According to HSE12s, the (010) face of ZrTi2Nb6 in C2/m (4.6 Å thick layer) has a computed band-gap energy of 0.00 eV. At the HSEsol level, the (100) surface of CdHg4Se2Te3 in I-4m2 (6.8 Å film) shows a computed band-gap energy of 1.09 eV. According to hybrid DFT (HSE06), the (10-10) face of La2Pd3Zn6 in P-62m (6.6 Å thick layer) has a computed band-gap energy of 0.00 eV. At the hybrid DFT (HSE06) level, the (001) face of LaCuIn2 in Cmcm (10.9 Å thick layer) shows a computed band-gap energy of 0.00 eV. At the r2SCAN+D3(BJ) level, the (101) face of Mg5Y in P4/mmm (10.0 Å thick layer) shows a computed band-gap energy of 0.00 eV. At the DFT (LDA) level, the (100) face of KAgInCl6 in C2 (3.5 Å thick layer) shows a computed band-gap energy of 0.00 eV. According to hybrid DFT (HSE06), VWPd4 in P4/mmm has a computed band-gap energy of 0.00 eV. At the EV93 level, Ti2Pt3Se10 in C2/m (remark: doubtful: the gap is so narrow that the bands may be crossed or inverted) shows a computed band-gap energy of 0.12 eV. According to DFT (PBEsol), the (001) surface of CaGa2Al in Pnma (11.2 Å film) has a computed band-gap energy of 0.00 eV. At the M08-SO level, Cs2AuCuSeS in P1 (remark: doubtful: the step to a band edge, which was taken from another method's bands, may not hold here) shows a computed band-gap energy of 4.25 eV. At the hybrid DFT (HSE06) level, an atomically thin sheet of InTaOBr4 in C2 (4L) shows a computed band-gap energy of 1.53 eV. According to DFT (PBEsol), RhBiSe in P213 has a computed band-gap energy of 0.25 eV. At the DFT (PBEsol) level, Al7P4SbAs2 in P1 shows a computed band-gap energy of 1.25 eV. According to HSE06+D3, Hf3ZrSe6Te2 in Cm has a computed band-gap energy of 0.47 eV. At the DFT (PBEsol) level, a thin film exposing the (010) face of ScHfAu4 (film thickness ca. 9 Å, Miller indices {100} in the underlying tetragonal lattice, Pt substitution at the outermost Au positions) shows a computed band-gap energy of 0.00 eV. At the r2SCAN+rVV10 level, the (10-10) face of Ni6Cu3Sn2Sb in P-3m1 (3.6 Å thick layer) shows a computed band-gap energy of 0.00 eV.